Relaxed structures from a DFT study of an adlayer of EtCp on Al-terminated Ni2Al3(10-11)

They can include metastable forms and reference structures, such as a clean host or a free molecule. Learned potentials proposed many of the starting structures, and made any amorphous part.

A slab (Al96C56H72Ni48), relaxed in rev-vdW-DF2 with the first 80 atoms held:
272
Lattice="14.4624 0 0 -5.5086 13.3723 0 0 0 30" pbc="T T F"
Al 3.022 0.398 6
Al 11.372 2.069 6
Al 5.26 3.741 6
Al -0.852 5.412 6
Al 7.498 7.084 6
Al 1.386 8.755 6
Al 9.737 10.427 6
Al 3.625 12.099 6
Al 5.679 1.039 6.107
Al 8.526 1.554 6.054
Al -0.432 2.711 6.107
Al 2.414 3.226 6.054
Al 7.918 4.382 6.107
Al 10.764 4.897 6.054
Al 1.806 6.054 6.107
Al 4.652 6.569 6.054
Al 10.156 7.725 6.107
Al -1.46 8.24 6.054
Al 4.044 9.397 6.107
Al 6.891 9.912 6.054
Al -2.068 11.068 6.107
Al 0.779 11.583 6.054
Al 6.283 12.74 6.107
Al -5.333 13.255 6.054
Ni 1.365 1.507 7.418
Ni 9.716 3.178 7.418
Ni 3.604 4.85 7.418
Ni -2.508 6.521 7.418
Ni 5.842 8.193 7.418
Ni -0.27 9.864 7.418
Ni 8.081 11.536 7.418
Ni 1.969 13.207 7.418
Ni 10.133 0.478 7.528
Ni 4.022 2.149 7.528
Ni 12.372 3.821 7.528
Ni 6.26 5.492 7.528
Ni 0.148 7.164 7.528
Ni 8.498 8.835 7.528
Ni 2.386 10.507 7.528
Ni -3.725 12.178 7.528
Al 5.819 0.945 8.839
Al -0.292 2.617 8.839
Al 8.058 4.288 8.839
Al 1.946 5.96 8.839
Al 10.296 7.631 8.839
Al 4.184 9.303 8.839
Al -1.928 10.974 8.839
Al 6.423 12.646 8.839
Al 2.973 0.43 8.892
Al 8.477 1.587 8.946
Al 11.324 2.102 8.892
Al 2.365 3.258 8.946
Al 5.212 3.773 8.892
Al 10.716 4.929 8.946
Al -0.9 5.445 8.892
Al 4.604 6.601 8.946
Al 7.45 7.116 8.892
Al -1.508 8.273 8.946
Al 1.338 8.788 8.892
Al 6.843 9.944 8.946
Al 9.689 10.459 8.892
Al 0.73 11.616 8.946
Al 3.577 12.131 8.892
Al -5.381 13.287 8.946
Ni 10.275 0.383 10.257
Ni 4.163 2.054 10.257
Ni 12.514 3.726 10.257
Ni 6.402 5.397 10.257
Ni 0.29 7.069 10.257
Ni 8.64 8.74 10.257
Ni 2.529 10.412 10.257
Ni -3.583 12.083 10.257
Ni 12.932 1.025 10.366
Ni 6.82 2.696 10.366
Ni 0.708 4.368 10.366
Ni 9.058 6.04 10.366
Ni 2.946 7.711 10.366
Ni -3.166 9.383 10.366
Ni 5.185 11.054 10.366
Ni -0.927 12.726 10.366
Al 8.595 1.507 11.649
Al 2.48 3.184 11.637
Al 10.835 4.852 11.643
Al 4.726 6.526 11.645
Al -1.392 8.197 11.639
Al 6.959 9.868 11.641
Al 0.849 11.543 11.641
Al -5.263 13.21 11.644
Al 2.909 0.474 11.71
Al 11.26 2.144 11.71
Al 5.148 3.816 11.713
Al -0.962 5.488 11.713
Al 7.39 7.159 11.712
Al 1.274 8.832 11.707
Al 9.626 10.501 11.714
Al 3.517 12.17 11.726
Al 5.739 0.996 11.789
Al -0.374 2.667 11.784
Al 7.979 4.334 11.783
Al 1.868 6.01 11.78
Al 10.219 7.682 11.783
Al 4.107 9.353 11.784
Al -2.01 11.025 11.784
Al 6.344 12.695 11.784
Ni 13.119 0.888 13.236
Ni 1.28 1.569 13.197
Ni 7.005 2.552 13.245
Ni 9.634 3.238 13.197
Ni 0.89 4.232 13.233
Ni 3.521 4.919 13.205
Ni 9.244 5.901 13.232
Ni -2.592 6.583 13.2
Ni 3.135 7.576 13.229
Ni 5.765 8.252 13.195
Ni -2.975 9.245 13.241
Ni -0.354 9.93 13.195
Ni 5.371 10.915 13.242
Ni 7.999 11.599 13.202
Ni -0.747 12.589 13.233
Ni 1.887 13.271 13.219
Al 3.025 0.379 14.36
Al 8.819 1.372 14.442
Al 11.386 2.056 14.356
Al 2.708 3.038 14.398
Al 5.276 3.733 14.361
Al 11.05 4.712 14.423
Al -0.85 5.386 14.363
Al 4.938 6.39 14.435
Al 7.508 7.058 14.36
Al -1.153 8.046 14.408
Al 1.408 8.755 14.352
Al 7.194 9.718 14.414
Al 9.757 10.417 14.365
Al 1.066 11.394 14.41
Al 3.636 12.077 14.385
Al -5.046 13.072 14.427
Al 5.735 0.94 14.704
Al -0.363 2.619 14.698
Al 7.983 4.289 14.684
Al 1.855 5.979 14.672
Al 10.218 7.638 14.686
Al 4.125 9.294 14.695
Al -1.996 10.979 14.699
Al 6.346 12.652 14.687
H 2.611 7.091 16.648
H 12.66 0.313 16.681
C 5.865 1.066 16.747
H 6.628 1.869 16.691
C -0.096 2.691 16.731
H 0.509 3.618 16.683
C 8.283 4.308 16.709
H 8.924 5.209 16.666
C 2.028 6.152 16.701
C 10.478 7.697 16.716
H -3.355 8.606 16.671
C 4.465 9.293 16.718
H 5.093 10.203 16.664
C -1.753 11.09 16.734
H -1.166 12.026 16.691
C 6.578 12.74 16.717
H 1.636 1.266 17.14
H 4.029 2.378 17.07
H 9.965 2.817 17.076
H -2.301 6.218 17.132
H 6.179 7.833 17.081
H 8.343 11.359 17.13
H 3.763 4.771 17.207
H 0.008 7.059 17.22
H -0.01 9.684 17.158
H 10.071 0.228 17.321
C 8.96 3.157 17.334
H 12.381 3.61 17.348
H 8.519 8.675 17.32
H -3.76 11.976 17.322
C 4.621 1.525 17.397
C 0.623 1.585 17.392
C 2.741 5.087 17.426
H 6.343 5.288 17.355
C 0.767 6.311 17.447
C 11.159 6.571 17.382
C 5.174 8.164 17.353
C -1.028 9.995 17.405
H 2.53 10.258 17.388
C 7.322 11.655 17.382
C 13.141 2.85 17.531
C 7.076 4.5 17.522
C 9.252 7.89 17.506
C -2.996 11.223 17.513
H 1.755 12.785 17.454
C 5.341 12.86 17.507
C 3.272 9.478 17.555
C 0.819 13.325 17.607
C 8.23 2.728 18.427
C 4.382 0.751 18.499
C -0.102 1.145 18.48
C 13.139 1.922 18.541
C 7.046 3.554 18.517
C 1.985 4.666 18.497
C 0.748 5.42 18.488
C 10.415 6.152 18.466
C 9.217 6.965 18.517
C 4.474 7.743 18.465
C -1.766 9.531 18.474
C -3.002 10.287 18.516
C 6.604 11.192 18.464
C 5.361 11.934 18.518
C 3.274 8.547 18.562
C -0.055 13.165 18.659
H 8.358 0.67 19.003
H 1.233 10.638 19.057
H 3.531 0.838 19.176
H 10.296 4.147 19.196
H -0.069 5.286 19.2
H 8.414 6.848 19.247
H -1.843 7.527 19.209
H -3.808 10.126 19.232
H 4.567 11.763 19.246
H 12.342 1.776 19.272
H 6.251 3.429 19.252
H 4.333 5.793 19.341
H 5.966 6.456 19.28
H 2.494 8.417 19.314
H 6.516 9.222 19.291
H 8.122 9.952 19.301
H -4.141 13.2 19.291
C 8.636 1.66 19.403
H 1.816 2.728 19.375
H 3.445 3.407 19.401
H 11.88 4.899 19.374
H -0.266 8.302 19.36
H 8.674 12.574 19.35
C 0.322 0.116 19.486
H 9.737 1.65 19.482
C 2.381 3.663 19.537
C 10.797 5.094 19.459
C 4.914 6.722 19.473
C -1.349 8.481 19.462
C 7.054 10.17 19.465
C 0.017 12.251 19.845
C 1.235 11.339 19.902
H -0.905 11.644 19.872
H 2.175 11.912 19.864
H 6.917 1.717 20.745
C 8.012 1.814 20.791
H 1.242 10.745 20.828
H -0.021 12.879 20.756
C 0.174 0.59 20.938
C 10.442 5.45 20.906
C 4.759 7.196 20.923
C -1.686 8.83 20.916
C 6.829 10.609 20.918
C 2.137 4.149 20.971
H 9.354 5.55 21.036
H 0.761 1.502 21.126
H 5.332 8.115 21.109
H -2.771 8.939 21.061
H 5.759 10.747 21.133
H 7.337 11.561 21.132
H 13.587 0.815 21.181
H 8.246 2.796 21.23
H 1.067 4.325 21.156
H 2.67 5.091 21.17
H 10.905 6.401 21.212
H 3.706 7.406 21.166
H -1.21 9.771 21.228
H 8.387 1.037 21.473
H 10.787 4.665 21.595
H 5.114 6.425 21.623
H -1.34 8.035 21.594
H 7.215 9.853 21.618
H -4.989 13.186 21.637
H 2.483 3.402 21.701

A slab (Al96C63H81Ni48), relaxed in rev-vdW-DF2 with the first 80 atoms held:
288
Lattice="14.4624 0 0 -5.5086 13.3723 0 0 0 30" pbc="T T F"
Al 3.022 0.398 6
Al 11.372 2.069 6
Al 5.26 3.741 6
Al -0.852 5.412 6
Al 7.498 7.084 6
Al 1.386 8.755 6
Al 9.737 10.427 6
Al 3.625 12.099 6
Al 5.679 1.039 6.107
Al 8.526 1.554 6.054
Al -0.432 2.711 6.107
Al 2.414 3.226 6.054
Al 7.918 4.382 6.107
Al 10.764 4.897 6.054
Al 1.806 6.054 6.107
Al 4.652 6.569 6.054
Al 10.156 7.725 6.107
Al -1.46 8.24 6.054
Al 4.044 9.397 6.107
Al 6.891 9.912 6.054
Al -2.068 11.068 6.107
Al 0.779 11.583 6.054
Al 6.283 12.74 6.107
Al -5.333 13.255 6.054
Ni 1.365 1.507 7.418
Ni 9.716 3.178 7.418
Ni 3.604 4.85 7.418
Ni -2.508 6.521 7.418
Ni 5.842 8.193 7.418
Ni -0.27 9.864 7.418
Ni 8.081 11.536 7.418
Ni 1.969 13.207 7.418
Ni 10.133 0.478 7.528
Ni 4.022 2.149 7.528
Ni 12.372 3.821 7.528
Ni 6.26 5.492 7.528
Ni 0.148 7.164 7.528
Ni 8.498 8.835 7.528
Ni 2.386 10.507 7.528
Ni -3.725 12.178 7.528
Al 5.819 0.945 8.839
Al -0.292 2.617 8.839
Al 8.058 4.288 8.839
Al 1.946 5.96 8.839
Al 10.296 7.631 8.839
Al 4.184 9.303 8.839
Al -1.928 10.974 8.839
Al 6.423 12.646 8.839
Al 2.973 0.43 8.892
Al 8.477 1.587 8.946
Al 11.324 2.102 8.892
Al 2.365 3.258 8.946
Al 5.212 3.773 8.892
Al 10.716 4.929 8.946
Al -0.9 5.445 8.892
Al 4.604 6.601 8.946
Al 7.45 7.116 8.892
Al -1.508 8.273 8.946
Al 1.338 8.788 8.892
Al 6.843 9.944 8.946
Al 9.689 10.459 8.892
Al 0.73 11.616 8.946
Al 3.577 12.131 8.892
Al -5.381 13.287 8.946
Ni 10.275 0.383 10.257
Ni 4.163 2.054 10.257
Ni 12.514 3.726 10.257
Ni 6.402 5.397 10.257
Ni 0.29 7.069 10.257
Ni 8.64 8.74 10.257
Ni 2.529 10.412 10.257
Ni -3.583 12.083 10.257
Ni 12.932 1.025 10.366
Ni 6.82 2.696 10.366
Ni 0.708 4.368 10.366
Ni 9.058 6.04 10.366
Ni 2.946 7.711 10.366
Ni -3.166 9.383 10.366
Ni 5.185 11.054 10.366
Ni -0.927 12.726 10.366
Al 10.845 4.872 11.616
Al 4.736 6.493 11.599
Al -1.402 8.188 11.621
Al 6.986 9.876 11.642
Al 0.851 11.529 11.63
Al -5.256 13.224 11.628
Al 5.806 0.946 11.726
Al 8.612 1.504 11.664
Al 11.242 2.159 11.684
Al 2.476 3.162 11.662
Al 5.164 3.767 11.733
Al 7.389 7.15 11.692
Al 4.147 9.336 11.731
Al -0.346 2.664 11.764
Al 7.987 4.357 11.764
Al -0.938 5.486 11.783
Al 1.907 5.981 11.751
Al 10.216 7.689 11.797
Al 1.285 8.793 11.763
Al 9.637 10.5 11.757
Al -1.997 10.99 11.773
Al 3.552 12.159 11.795
Al 6.355 12.679 11.75
Al 2.942 0.469 11.855
Ni 3.181 7.584 13.1
Ni 13.033 0.932 13.154
Ni 1.25 1.575 13.24
Ni 7.006 2.607 13.216
Ni 9.602 3.287 13.166
Ni 3.609 4.845 13.169
Ni 9.271 5.926 13.194
Ni -2.585 6.57 13.184
Ni 5.819 8.278 13.159
Ni -0.343 9.894 13.185
Ni 5.335 10.907 13.188
Ni 8.006 11.579 13.161
Ni -0.832 12.589 13.179
Ni 1.963 13.257 13.23
Ni 0.849 4.301 13.263
Ni -3.017 9.234 13.275
Al 11.291 2.078 14.302
Al 11.101 4.711 14.35
Al 5.028 6.409 14.321
Al 7.644 7.239 14.298
Al -1.212 8.078 14.328
Al 5.736 0.937 14.45
Al 2.567 3.102 14.448
Al 1.563 8.892 14.428
Al 0.933 11.464 14.36
Al -5.179 13.117 14.383
Al 8.677 1.462 14.525
Al 5.377 3.826 14.468
Al 2.125 5.977 14.548
Al 7.093 9.852 14.516
Al 9.744 10.434 14.491
Al 3.519 11.845 14.543
Al -0.776 5.488 14.568
Al 6.392 12.635 14.557
Al 2.916 0.261 14.722
Al -0.453 2.577 14.682
Al 8.072 4.408 14.736
Al 4.192 9.185 14.655
Al -1.944 10.911 14.75
Al 10.331 7.544 14.832
C 10.314 1.251 15.964
C -0.301 7.241 16
C 1.119 7.82 16.088
C 5.383 13.225 16.196
C 5.092 1.239 16.342
H 10.942 2.05 16.428
C 3.139 2.635 16.351
C 8.989 10.608 16.435
C 3.56 1.148 16.532
H 0.107 3.639 16.54
H 8.856 5.74 16.497
C 1.955 6.587 16.479
H -1.032 7.962 16.455
C 4.126 12.403 16.504
C 8.954 1.247 16.647
H 5.128 9.889 16.55
H -1.254 12.12 16.627
C 5.462 2.619 16.663
C 4.349 3.43 16.663
C 4.429 9.048 16.731
C -0.556 2.775 16.757
C 8.341 4.812 16.809
C -0.259 5.962 16.804
H 10.854 8.728 16.841
C -1.531 11.073 16.831
H -4.532 12.653 16.766
H 5.645 0.476 16.904
H 2.251 2.916 16.931
H 6.467 2.947 16.909
H 4.349 4.487 16.939
H 2.943 6.781 16.915
H 1.166 8.51 16.943
H 0.561 10.227 16.945
C 7.616 10.2 16.881
C 9.063 12.003 16.892
H 12.007 3.988 17.018
C 10.481 7.688 16.956
H 7.284 9.17 16.97
H 9.707 9.979 16.986
H 8.515 2.139 17.095
H 6.051 7.504 17.102
H 4.278 11.476 17.052
C 3.175 13.328 17.073
H 6.025 13.281 17.093
H 6.244 5.602 17.163
C 1.048 5.738 17.218
H -1.12 5.506 17.282
C 12.688 3.248 17.436
H 8.245 7.891 17.377
C 5.124 7.963 17.44
H 2.624 10.217 17.448
C -0.43 10.277 17.392
H 1.016 1.393 17.609
H 10.189 3.743 17.57
C 7.094 5.049 17.552
C 3.343 9.424 17.641
C 9.158 4.035 17.746
C 9.222 7.606 17.741
H 1.431 12.205 17.653
C 7.972 12.309 17.667
C 0.074 1.906 17.757
H -1.949 7.058 17.752
C -2.603 10.915 17.824
C 7.122 11.172 17.752
H -3.539 11.447 17.83
C 11.443 7.017 17.86
C 3.302 0.654 17.985
H 2.284 0.257 18.112
C 2.109 12.98 18.059
H 2.555 4.614 18.214
H -1.557 13.16 18.176
H 7.8 13.252 18.17
H 7.007 0.5 18.262
H 0.92 3.942 18.42
C 1.496 4.877 18.358
C -0.844 9.642 18.542
H 5.345 10.301 18.631
C 12.615 2.697 18.688
C 7.147 4.386 18.748
C 4.507 7.722 18.651
C 3.393 8.634 18.759
C -2.204 10.052 18.801
C -0.677 1.874 18.906
C 8.438 3.752 18.884
C 9.435 6.96 18.922
H 0.795 8.323 18.91
C 6.126 11.035 18.855
C 10.832 6.604 19.013
H 5.638 12.008 19.037
C 3.567 1.655 19.12
H 4.608 2.013 19.118
H 2.907 2.534 19.071
H 3.215 11.517 19.271
H 11.822 2.868 19.418
C -0.097 8.7 19.428
C 2.69 12.474 19.392
H 6.335 4.303 19.468
H 4.379 5.786 19.571
H 5.984 6.508 19.576
H 8.665 6.699 19.648
H -0.735 7.821 19.623
H 2.729 8.707 19.618
H -2.813 9.708 19.639
H 9.511 2.089 19.684
C 1.366 5.593 19.715
H 1.914 6.544 19.721
C 4.92 6.743 19.711
H 3.397 13.205 19.811
H 0.487 0.471 20.028
H -1.926 5.724 19.95
H 0.314 5.795 19.955
H 7.329 9.604 19.99
H 3.387 1.161 20.088
C 8.884 2.919 20.056
C 6.855 10.587 20.139
H 1.876 12.332 20.117
C -0.353 1.167 20.19
C 11.489 5.967 20.198
H 7.03 1.78 20.298
H 10.998 5 20.411
H 7.642 11.302 20.423
H 13.247 0.549 20.506
H 1.781 4.951 20.507
H 0.992 10.168 20.624
H 9.544 3.516 20.713
C 0.304 9.322 20.773
C 7.737 2.365 20.906
H 6.141 10.508 20.972
H 0.9 2.718 21.069
C 4.684 7.235 21.142
C -0.003 2.143 21.322
H -2.509 7.791 21.309
H 5.211 8.183 21.324
H -0.578 9.703 21.31
H 7.168 3.177 21.384
H 3.617 7.398 21.352
H 0.799 8.582 21.422
H -0.819 2.862 21.492
C 11.432 6.834 21.463
H 8.118 1.712 21.704
H 10.391 7.064 21.736
H 5.054 6.497 21.87
H 0.183 1.608 22.265
H -2.56 6.322 22.316

A slab (Al96C63H81Ni48), relaxed in rev-vdW-DF2 with the first 80 atoms held:
288
Lattice="14.4624 0 0 -5.5086 13.3723 0 0 0 30" pbc="T T F"
Al 3.022 0.398 6
Al 11.372 2.069 6
Al 5.26 3.741 6
Al -0.852 5.412 6
Al 7.498 7.084 6
Al 1.386 8.755 6
Al 9.737 10.427 6
Al 3.625 12.099 6
Al 5.679 1.039 6.107
Al 8.526 1.554 6.054
Al -0.432 2.711 6.107
Al 2.414 3.226 6.054
Al 7.918 4.382 6.107
Al 10.764 4.897 6.054
Al 1.806 6.054 6.107
Al 4.652 6.569 6.054
Al 10.156 7.725 6.107
Al -1.46 8.24 6.054
Al 4.044 9.397 6.107
Al 6.891 9.912 6.054
Al -2.068 11.068 6.107
Al 0.779 11.583 6.054
Al 6.283 12.74 6.107
Al -5.333 13.255 6.054
Ni 1.365 1.507 7.418
Ni 9.716 3.178 7.418
Ni 3.604 4.85 7.418
Ni -2.508 6.521 7.418
Ni 5.842 8.193 7.418
Ni -0.27 9.864 7.418
Ni 8.081 11.536 7.418
Ni 1.969 13.207 7.418
Ni 10.133 0.478 7.528
Ni 4.022 2.149 7.528
Ni 12.372 3.821 7.528
Ni 6.26 5.492 7.528
Ni 0.148 7.164 7.528
Ni 8.498 8.835 7.528
Ni 2.386 10.507 7.528
Ni -3.725 12.178 7.528
Al 5.819 0.945 8.839
Al -0.292 2.617 8.839
Al 8.058 4.288 8.839
Al 1.946 5.96 8.839
Al 10.296 7.631 8.839
Al 4.184 9.303 8.839
Al -1.928 10.974 8.839
Al 6.423 12.646 8.839
Al 2.973 0.43 8.892
Al 8.477 1.587 8.946
Al 11.324 2.102 8.892
Al 2.365 3.258 8.946
Al 5.212 3.773 8.892
Al 10.716 4.929 8.946
Al -0.9 5.445 8.892
Al 4.604 6.601 8.946
Al 7.45 7.116 8.892
Al -1.508 8.273 8.946
Al 1.338 8.788 8.892
Al 6.843 9.944 8.946
Al 9.689 10.459 8.892
Al 0.73 11.616 8.946
Al 3.577 12.131 8.892
Al -5.381 13.287 8.946
Ni 10.275 0.383 10.257
Ni 4.163 2.054 10.257
Ni 12.514 3.726 10.257
Ni 6.402 5.397 10.257
Ni 0.29 7.069 10.257
Ni 8.64 8.74 10.257
Ni 2.529 10.412 10.257
Ni -3.583 12.083 10.257
Ni 12.932 1.025 10.366
Ni 6.82 2.696 10.366
Ni 0.708 4.368 10.366
Ni 9.058 6.04 10.366
Ni 2.946 7.711 10.366
Ni -3.166 9.383 10.366
Ni 5.185 11.054 10.366
Ni -0.927 12.726 10.366
Al 8.577 1.502 11.639
Al 2.485 3.179 11.609
Al 4.726 6.536 11.609
Al -1.392 8.188 11.639
Al 6.971 9.875 11.598
Al 0.85 11.527 11.627
Al 2.915 0.478 11.69
Al 11.231 2.148 11.692
Al 5.147 3.818 11.689
Al 10.832 4.855 11.737
Al -0.962 5.493 11.702
Al 6.382 12.695 11.745
Al -5.247 13.184 11.655
Al 5.758 0.973 11.774
Al -0.358 2.659 11.754
Al 7.99 4.345 11.816
Al 1.874 6.007 11.76
Al 7.431 7.142 11.784
Al 10.23 7.657 11.807
Al 1.298 8.824 11.771
Al 4.111 9.346 11.757
Al 9.642 10.466 11.81
Al -1.996 11.014 11.766
Al 3.518 12.155 11.774
Ni 1.289 1.549 13.15
Ni 5.795 8.22 13.118
Ni 5.341 10.971 13.128
Ni 13.112 0.91 13.168
Ni 6.985 2.56 13.201
Ni 0.923 4.225 13.18
Ni 3.515 4.914 13.161
Ni 3.102 7.597 13.234
Ni -2.987 9.258 13.205
Ni -0.352 9.899 13.165
Ni 8.029 11.644 13.222
Ni -0.754 12.572 13.223
Ni 1.88 13.231 13.235
Ni 9.629 3.299 13.303
Ni -2.572 6.538 13.258
Ni 9.215 5.931 13.384
Al 2.951 0.254 14.316
Al 11.436 2.132 14.298
Al 2.752 2.972 14.335
Al 5.254 3.74 14.326
Al -0.823 5.325 14.335
Al 4.954 6.383 14.314
Al 7.067 9.825 14.272
Al 8.829 1.367 14.366
Al -1.141 8.034 14.401
Al 1 11.379 14.392
Al 1.422 8.782 14.516
Al 9.839 10.563 14.532
Al 3.673 12.123 14.49
Al 5.696 0.965 14.639
Al -0.355 2.641 14.616
Al 7.49 7.13 14.606
Al 4.271 9.252 14.567
Al 6.328 12.718 14.637
Al -5.16 13.191 14.555
Al 11.046 4.755 14.724
Al 1.866 5.949 14.655
Al 10.35 7.68 14.7
Al -1.952 10.915 14.69
Al 7.899 4.214 14.808
C 7.761 9.233 16.06
C 9.235 9.621 16.239
C 1.818 10.343 16.189
C 3.172 11.073 16.16
H 1.081 3.129 16.435
H 7.069 10.022 16.447
H 12.513 0.626 16.528
C 4.138 9.912 16.477
H 0.976 10.999 16.525
C 0.306 2.346 16.56
H 6.242 2.251 16.577
H 10.075 5.597 16.575
C 9.867 8.271 16.647
C 5.791 1.248 16.662
C 2.071 5.895 16.692
H 2.64 6.843 16.657
C -1.726 10.829 16.735
H -0.941 11.618 16.692
C 6.378 13.102 16.695
C 10.984 4.98 16.762
H 5.83 5.808 16.758
C 7.556 7.972 16.826
H 5.122 10.245 16.836
H 1.829 0.696 16.86
C 7.52 4.285 16.914
H 3.802 4.469 17.049
H 8.365 4.998 16.974
H -0.42 8.98 16.98
H 3.192 11.771 17.019
H 7.675 0.065 17.104
C 0.836 1.075 17.1
H 9.349 10.328 17.087
H 9.932 0.792 17.159
H 3.694 1.903 17.212
H 10.817 8.353 17.189
C 2.037 9.257 17.197
C 6.631 0.26 17.346
H 10.043 2.994 17.261
H -1.362 3.612 17.345
C 2.808 4.799 17.34
C 6.266 4.976 17.305
H 0.043 6.729 17.279
H -2.173 6.754 17.332
C 8.777 7.564 17.344
H 6.6 7.702 17.273
H 8.04 11.701 17.293
C 10.658 0.031 17.444
C 4.525 1.227 17.404
C 3.373 9.06 17.401
C -1.227 9.593 17.373
C -0.765 2.715 17.459
C 0.833 6.007 17.476
C 7.04 12.074 17.5
H -3.356 12.191 17.502
C 10.633 3.832 17.612
C 11.874 5.789 17.617
H 1.248 8.742 17.738
C -2.773 11.29 17.659
H 4.363 7.223 17.889
C 7.688 3.303 18.019
H 8.483 2.571 18.113
C 0.147 0.782 18.282
C 4.607 0.282 18.395
C 13.576 1.756 18.442
C 2.088 4.33 18.419
C 4.02 8.147 18.397
C 0.408 13.035 18.361
C 5.812 4.491 18.499
C 0.85 5.069 18.474
C 5.081 12.59 18.545
H 9.746 6.097 18.616
C 8.876 6.761 18.604
C -1.875 9.383 18.567
C 6.258 11.746 18.586
H 7.968 6.152 18.735
C -2.849 10.445 18.73
H 4.943 8.636 18.75
C 11.172 3.982 18.863
C 11.953 5.2 18.852
C 6.699 3.45 18.957
H 4.925 4.843 19.025
H 1.891 11.627 18.976
H 9.258 12.118 18.98
H 3.82 0.022 19.102
H 1.934 2.328 19.148
H 6.591 9.709 19.133
H 0.228 11.058 19.135
H 12.813 1.723 19.213
H 0.052 4.884 19.189
H -0.881 7.594 19.184
H 3.546 3.02 19.271
H 2.265 7.187 19.284
C 0.876 11.942 19.274
H 4.267 12.572 19.271
C -4.997 13.142 19.333
C 2.479 3.257 19.392
H -3.904 13.177 19.487
C 3.149 7.762 19.593
C -1.578 8.339 19.598
H -3.523 10.545 19.582
C 6.577 10.702 19.619
H -1.962 5.579 19.714
H 9.821 8.427 19.68
H 10.477 2.183 19.795
C 8.993 7.716 19.811
H -2.502 7.796 19.856
H 8.068 8.293 19.952
H 7.611 10.849 19.979
H 5.746 1.933 20.114
C 10.921 3.15 20.085
H 2.807 8.661 20.13
C 6.544 2.685 20.237
H 3.721 7.141 20.299
H 7.47 2.116 20.428
H 4.587 10.468 20.489
H 11.869 2.923 20.603
H 9.049 4.149 20.571
H 7.676 13.271 20.58
H 9.179 7.13 20.724
H 0.011 9.375 20.684
C 8.768 13.364 20.676
C 5.621 10.668 20.81
C 0.874 12.331 20.758
C 2.186 3.628 20.851
C -0.973 8.926 20.883
H 1.567 13.164 20.95
H 1.108 3.768 21.021
H 0.034 0.993 21.077
C 9.993 3.884 21.066
H 2.691 4.565 21.134
H -0.129 12.648 21.086
H 5.246 4.084 21.303
H -1.619 9.708 21.31
H 5.622 11.629 21.348
C 6.21 3.571 21.442
H 10.461 4.815 21.422
H 1.178 11.482 21.387
H 9.107 12.622 21.414
H 2.531 2.835 21.532
H 5.908 9.882 21.523
H 6.978 4.342 21.601
H -0.841 8.141 21.643
H 9.766 3.261 21.945
H 6.134 2.971 22.361
